Relaxed structures from a DFT study of these cases:
- the reaction C2H5S* → C2H5* + S* at a full inhibitor layer of diethyl disulfide (bound by Et2S2 → 2 C2H5S*; 2.5 per nm²) on bare Ru(0001)
- the reaction C2H5S* → C2H4 + SH* at a full inhibitor layer of diethyl disulfide (bound by Et2S2 → 2 C2H5S*; 2.5 per nm²) on bare Ru(0001)

They can include metastable forms and reference structures, such as a clean host or a free molecule. Learned potentials proposed many of the starting structures, and made any amorphous part.

A slab (C16H40Ru100S8), relaxed in r2SCAN+rVV10 with the first 50 atoms held:
164
Lattice="13.485 0 0 -6.7425 11.6784 0 0 0 27.5" pbc="T T F"
Ru 0 1.557 6
Ru 2.697 1.557 6
Ru 5.394 1.557 6
Ru 8.091 1.557 6
Ru 10.788 1.557 6
Ru -1.349 3.893 6
Ru 1.348 3.893 6
Ru 4.045 3.893 6
Ru 6.742 3.893 6
Ru 9.439 3.893 6
Ru -2.697 6.229 6
Ru 0 6.229 6
Ru 2.697 6.229 6
Ru 5.394 6.229 6
Ru 8.091 6.229 6
Ru -4.046 8.564 6
Ru -1.349 8.564 6
Ru 1.348 8.564 6
Ru 4.045 8.564 6
Ru 6.742 8.564 6
Ru -5.394 10.9 6
Ru -2.697 10.9 6
Ru 0 10.9 6
Ru 2.697 10.9 6
Ru 5.394 10.9 6
Ru 1.348 0.779 8.126
Ru 4.045 0.779 8.126
Ru 6.742 0.779 8.126
Ru 9.439 0.779 8.126
Ru 12.136 0.779 8.126
Ru 0 3.114 8.126
Ru 2.697 3.114 8.126
Ru 5.394 3.114 8.126
Ru 8.091 3.114 8.126
Ru 10.788 3.114 8.126
Ru -1.349 5.45 8.126
Ru 1.348 5.45 8.126
Ru 4.045 5.45 8.126
Ru 6.742 5.45 8.126
Ru 9.439 5.45 8.126
Ru -2.697 7.786 8.126
Ru 0 7.786 8.126
Ru 2.697 7.786 8.126
Ru 5.394 7.786 8.126
Ru 8.091 7.786 8.126
Ru -4.046 10.121 8.126
Ru -1.349 10.121 8.126
Ru 1.348 10.121 8.126
Ru 4.045 10.121 8.126
Ru 6.742 10.121 8.126
Ru 2.697 1.557 10.233
Ru 5.391 1.561 10.249
Ru 8.092 1.555 10.243
Ru 10.794 1.558 10.233
Ru 6.744 3.893 10.23
Ru 9.447 3.887 10.248
Ru -2.69 6.235 10.232
Ru 2.692 6.228 10.247
Ru -4.039 8.56 10.24
Ru -1.341 8.571 10.249
Ru 1.346 8.558 10.249
Ru 4.05 8.559 10.237
Ru 6.744 8.562 10.236
Ru -5.393 10.908 10.243
Ru 0.001 10.893 10.232
Ru -0.004 1.553 10.254
Ru -1.345 3.895 10.261
Ru 1.356 3.887 10.253
Ru 4.037 3.889 10.252
Ru 0.003 6.219 10.269
Ru 5.403 6.229 10.253
Ru 8.084 6.221 10.254
Ru -2.687 10.898 10.26
Ru 2.697 10.893 10.258
Ru 5.391 10.907 10.253
Ru 1.317 0.782 12.319
Ru 4.034 0.788 12.312
Ru 6.741 0.771 12.307
Ru 9.438 0.777 12.309
Ru 12.167 0.77 12.335
Ru 0.004 3.145 12.281
Ru 5.395 3.113 12.317
Ru 8.086 3.116 12.303
Ru 10.794 3.111 12.327
Ru -1.35 5.425 12.331
Ru 4.025 5.434 12.274
Ru 6.742 5.469 12.334
Ru 9.444 5.46 12.305
Ru 0.03 7.728 12.349
Ru -2.675 7.79 12.294
Ru 2.726 7.792 12.304
Ru 5.413 7.762 12.315
Ru 8.061 7.79 12.314
Ru -4.032 10.102 12.314
Ru -1.366 10.106 12.335
Ru 1.347 10.126 12.313
Ru 4.053 10.117 12.318
Ru 6.781 10.133 12.301
Ru 2.705 3.158 12.351
Ru 1.361 5.46 12.353
S 2.665 1.542 14.006
S 10.773 1.536 14.009
S 6.762 3.873 14.015
S -2.776 6.325 14.047
S 4.1 8.49 14.047
S 0.01 10.917 14.014
S 8.062 9.334 14.069
S 1.009 6.699 14.326
H -0.617 5.039 15.071
H 4.06 5.762 15.19
H -2.611 9.08 15.249
H 5.719 10.595 15.4
H 1.651 4.07 15.455
H 5.659 6.443 15.481
H 9.138 4.234 15.634
C 0.161 5.614 15.572
H 4.967 1.712 15.741
C -3.034 7.029 15.748
H -6.362 11.59 15.735
C 2.853 1.363 15.832
C 7.062 3.69 15.827
C 4.625 6.446 15.834
H -4.11 7.199 15.804
C 4.03 7.835 15.776
H -1.194 8.179 15.756
C 7.496 9.466 15.83
H 2.264 10.314 15.792
C 10.738 1.541 15.852
C -2.26 8.315 15.947
C 0.234 11.018 15.851
H 2.902 0.284 16.001
H -0.696 2.183 15.995
H 7.195 2.618 15.981
H 2.972 7.834 16.042
H 6.973 8.527 16.03
H 1.072 9.042 16.032
C 6.608 10.675 16.03
H 7.222 0.383 16.055
H 9.73 1.861 16.127
H 4.013 3.154 16.085
H -1.87 3.492 16.108
H 8.075 5.559 16.095
H 10.876 0.501 16.152
C 8.268 4.497 16.242
C 1.197 4.713 16.215
H 1.943 1.761 16.286
C 4.099 2.085 16.289
H 6.15 4.012 16.333
H -0.299 6.28 16.308
C 1.325 10.071 16.296
H -0.74 10.787 16.288
C 11.811 2.457 16.397
H 4.567 8.554 16.399
H -5.081 9.501 16.437
H -2.756 6.247 16.459
H 1.992 5.293 16.688
H 4.589 6.063 16.86
H 0.733 4.083 16.981
H -2.391 8.671 16.975
H 6.308 10.758 17.08
H 8.502 4.327 17.297
H 4.263 1.941 17.361
H 1.473 10.134 17.378
H 11.852 2.4 17.488

A slab (C14H36Ru100S8), relaxed in r2SCAN+rVV10 with the first 50 atoms held:
158
Lattice="13.485 0 0 -6.7425 11.6784 0 0 0 27.5" pbc="T T F"
Ru 0 1.557 6
Ru 2.697 1.557 6
Ru 5.394 1.557 6
Ru 8.091 1.557 6
Ru 10.788 1.557 6
Ru -1.349 3.893 6
Ru 1.348 3.893 6
Ru 4.045 3.893 6
Ru 6.742 3.893 6
Ru 9.439 3.893 6
Ru -2.697 6.229 6
Ru 0 6.229 6
Ru 2.697 6.229 6
Ru 5.394 6.229 6
Ru 8.091 6.229 6
Ru -4.046 8.564 6
Ru -1.349 8.564 6
Ru 1.348 8.564 6
Ru 4.045 8.564 6
Ru 6.742 8.564 6
Ru -5.394 10.9 6
Ru -2.697 10.9 6
Ru 0 10.9 6
Ru 2.697 10.9 6
Ru 5.394 10.9 6
Ru 1.348 0.779 8.126
Ru 4.045 0.779 8.126
Ru 6.742 0.779 8.126
Ru 9.439 0.779 8.126
Ru 12.136 0.779 8.126
Ru 0 3.114 8.126
Ru 2.697 3.114 8.126
Ru 5.394 3.114 8.126
Ru 8.091 3.114 8.126
Ru 10.788 3.114 8.126
Ru -1.349 5.45 8.126
Ru 1.348 5.45 8.126
Ru 4.045 5.45 8.126
Ru 6.742 5.45 8.126
Ru 9.439 5.45 8.126
Ru -2.697 7.786 8.126
Ru 0 7.786 8.126
Ru 2.697 7.786 8.126
Ru 5.394 7.786 8.126
Ru 8.091 7.786 8.126
Ru -4.046 10.121 8.126
Ru -1.349 10.121 8.126
Ru 1.348 10.121 8.126
Ru 4.045 10.121 8.126
Ru 6.742 10.121 8.126
Ru 0 1.552 10.249
Ru 2.699 1.56 10.238
Ru 10.795 1.557 10.232
Ru 4.036 3.885 10.237
Ru 6.745 3.89 10.227
Ru 9.444 3.884 10.243
Ru -2.693 6.233 10.231
Ru 2.691 6.228 10.243
Ru 5.401 6.229 10.25
Ru 8.085 6.223 10.246
Ru -4.038 8.557 10.239
Ru -1.346 8.571 10.247
Ru 1.349 8.555 10.243
Ru 4.05 8.561 10.236
Ru 6.744 8.564 10.236
Ru -5.391 10.907 10.235
Ru -0.004 10.893 10.229
Ru 2.701 10.899 10.249
Ru 5.393 10.908 10.245
Ru 5.387 1.555 10.264
Ru 8.087 1.555 10.26
Ru -1.346 3.896 10.259
Ru 1.357 3.888 10.251
Ru 0.003 6.221 10.266
Ru -2.691 10.905 10.258
Ru 1.319 0.79 12.329
Ru 9.442 0.774 12.316
Ru 12.173 0.771 12.333
Ru 0.012 3.139 12.28
Ru 8.094 3.119 12.316
Ru 10.797 3.108 12.32
Ru -1.349 5.422 12.326
Ru 4.019 5.419 12.268
Ru 6.739 5.486 12.321
Ru 9.443 5.456 12.293
Ru 0.029 7.729 12.345
Ru -2.68 7.786 12.302
Ru 2.728 7.792 12.305
Ru 5.412 7.767 12.313
Ru 8.063 7.795 12.31
Ru -4.031 10.111 12.314
Ru -1.374 10.098 12.329
Ru 1.351 10.114 12.29
Ru 4.055 10.124 12.311
Ru 6.786 10.146 12.298
Ru 6.766 0.743 12.365
Ru 3.981 0.781 12.368
Ru 2.703 3.161 12.359
Ru 5.397 3.153 12.352
Ru 1.368 5.465 12.353
H 5.358 1.568 13.281
S 10.804 1.546 14.013
S 6.766 3.93 14.018
S -2.802 6.289 14.037
S 4.098 8.538 14.028
S 0.031 10.778 14.015
S 2.574 1.601 14.081
S 8.064 9.331 14.057
S 1.008 6.732 14.318
H -0.534 4.99 15.011
H 3.937 5.914 15.34
H -2.857 8.922 15.413
H 6.056 10.96 15.396
C 0.163 5.63 15.549
H 1.767 4.187 15.597
H 5.548 6.571 15.627
H -0.386 2.073 15.699
H 9.168 6.918 15.745
H 2.393 10.829 15.703
C 11.004 1.558 15.845
H 6.559 2.455 15.848
C 6.593 3.546 15.81
C -3.229 6.827 15.758
C 3.951 8.018 15.793
C 7.489 9.42 15.809
C 0.266 10.555 15.825
H 6.778 8.597 15.904
H -1.46 3.438 16.014
C 4.506 6.619 15.954
H -1.461 8.042 16.009
H 2.883 8.067 16.022
H 0.295 9.472 15.963
H -5.883 11.568 15.983
H 11.096 0.51 16.135
H 8.243 0.623 16.073
H 5.622 3.94 16.115
C -2.543 8.132 16.1
C 6.869 10.768 16.101
H 10.071 1.955 16.248
C -1.282 2.387 16.241
H 8.701 3.832 16.161
H -0.398 6.277 16.229
C 1.216 4.829 16.29
H -0.626 10.962 16.307
C 1.545 11.227 16.266
H -2.945 6.007 16.423
H 4.491 8.764 16.381
H -5.122 9.214 16.431
C 7.745 4.133 16.598
H 7.706 5.223 16.589
H 1.929 5.485 16.793
H 0.747 4.195 17.047
H 4.44 6.301 16.999
H -2.78 8.428 17.127
H 6.48 10.794 17.124
H -1.091 2.29 17.314
H 1.717 11.067 17.334
H 7.711 3.795 17.637

A slab (C14H36Ru100S8), relaxed in r2SCAN+rVV10 with the first 50 atoms held:
158
Lattice="13.485 0 0 -6.7425 11.6784 0 0 0 27.5" pbc="T T F"
Ru 0 1.557 6
Ru 2.697 1.557 6
Ru 5.394 1.557 6
Ru 8.091 1.557 6
Ru 10.788 1.557 6
Ru -1.349 3.893 6
Ru 1.348 3.893 6
Ru 4.045 3.893 6
Ru 6.742 3.893 6
Ru 9.439 3.893 6
Ru -2.697 6.229 6
Ru 0 6.229 6
Ru 2.697 6.229 6
Ru 5.394 6.229 6
Ru 8.091 6.229 6
Ru -4.046 8.564 6
Ru -1.349 8.564 6
Ru 1.348 8.564 6
Ru 4.045 8.564 6
Ru 6.742 8.564 6
Ru -5.394 10.9 6
Ru -2.697 10.9 6
Ru 0 10.9 6
Ru 2.697 10.9 6
Ru 5.394 10.9 6
Ru 1.348 0.779 8.126
Ru 4.045 0.779 8.126
Ru 6.742 0.779 8.126
Ru 9.439 0.779 8.126
Ru 12.136 0.779 8.126
Ru 0 3.114 8.126
Ru 2.697 3.114 8.126
Ru 5.394 3.114 8.126
Ru 8.091 3.114 8.126
Ru 10.788 3.114 8.126
Ru -1.349 5.45 8.126
Ru 1.348 5.45 8.126
Ru 4.045 5.45 8.126
Ru 6.742 5.45 8.126
Ru 9.439 5.45 8.126
Ru -2.697 7.786 8.126
Ru 0 7.786 8.126
Ru 2.697 7.786 8.126
Ru 5.394 7.786 8.126
Ru 8.091 7.786 8.126
Ru -4.046 10.121 8.126
Ru -1.349 10.121 8.126
Ru 1.348 10.121 8.126
Ru 4.045 10.121 8.126
Ru 6.742 10.121 8.126
Ru 2.698 1.558 10.238
Ru 8.088 1.556 10.249
Ru 10.794 1.557 10.232
Ru 1.357 3.886 10.25
Ru 4.037 3.886 10.239
Ru 6.745 3.891 10.226
Ru 9.446 3.885 10.246
Ru -2.691 6.234 10.232
Ru 2.691 6.228 10.243
Ru 5.401 6.229 10.247
Ru 8.085 6.224 10.248
Ru -4.038 8.559 10.237
Ru -1.343 8.57 10.249
Ru 1.347 8.554 10.246
Ru 4.05 8.56 10.236
Ru 6.745 8.564 10.234
Ru -5.391 10.907 10.235
Ru -0.002 10.894 10.228
Ru 5.392 10.909 10.25
Ru -0.001 1.552 10.251
Ru 5.385 1.559 10.26
Ru -1.345 3.896 10.259
Ru 0.002 6.221 10.267
Ru -2.688 10.904 10.26
Ru 2.699 10.895 10.252
Ru 6.764 0.743 12.348
Ru 1.318 0.79 12.329
Ru 9.439 0.775 12.31
Ru 12.173 0.77 12.336
Ru 0.01 3.139 12.281
Ru 8.094 3.118 12.311
Ru 10.795 3.108 12.323
Ru -1.351 5.425 12.327
Ru 4.019 5.42 12.268
Ru 1.368 5.458 12.35
Ru 6.742 5.485 12.318
Ru 9.442 5.459 12.299
Ru 0.031 7.722 12.35
Ru -2.677 7.787 12.298
Ru 2.727 7.79 12.304
Ru 5.412 7.766 12.31
Ru 8.064 7.795 12.312
Ru -4.034 10.11 12.315
Ru -1.371 10.103 12.333
Ru 1.355 10.116 12.3
Ru 4.057 10.119 12.314
Ru 6.786 10.145 12.297
Ru 3.983 0.781 12.365
Ru 2.701 3.16 12.357
Ru 5.395 3.152 12.357
H 5.368 1.562 13.277
S 10.774 1.534 14.006
S 6.779 3.938 14.009
S -2.787 6.306 14.044
S 4.1 8.508 14.037
S 0.04 10.839 14.018
S 2.579 1.6 14.079
S 8.067 9.345 14.058
S 1.006 6.685 14.326
H -0.558 4.949 15.022
H 4.062 5.814 15.266
H -2.713 9.022 15.313
H 5.94 10.87 15.405
H 5.662 6.516 15.509
H 1.736 4.112 15.571
C 0.155 5.58 15.551
C 10.723 1.529 15.847
C 6.776 3.673 15.831
C -3.103 6.95 15.754
H 9.299 7.084 15.792
C 4.027 7.903 15.782
H -1.289 8.133 15.826
C 7.549 9.508 15.826
C 0.215 11.021 15.849
H -6.032 11.663 15.831
H 6.845 2.59 15.948
C 4.633 6.521 15.877
H 2.228 10.273 15.886
H 7.226 0.387 16.01
H -0.71 2.166 16.033
H 8.873 4.158 15.979
H 2.968 7.902 16.045
C -2.361 8.247 15.999
H 6.924 8.631 16.013
H 10.86 0.487 16.143
H 9.71 1.844 16.111
H -1.887 3.478 16.108
H 1.001 9.035 16.138
C 6.813 10.81 16.06
H 5.801 4.005 16.192
H -0.387 6.232 16.242
C 1.204 4.757 16.274
H -0.778 10.837 16.264
C 11.788 2.445 16.408
H 7.791 5.491 16.375
H -2.817 6.155 16.448
H 4.557 8.645 16.385
H -5.022 9.43 16.417
C 1.269 10.069 16.367
C 7.93 4.414 16.47
H 1.935 5.397 16.774
H 4.615 6.173 16.915
H 0.731 4.126 17.033
H -2.516 8.578 17.031
H 6.492 10.878 17.105
H 1.383 10.174 17.45
H 11.803 2.395 17.5
H 8.006 4.167 17.533
